Computed values

Ba3Ag2S4 [C2/c] was studied in r²SCAN, where its net magnetic moment equals 0.00 μB/atom.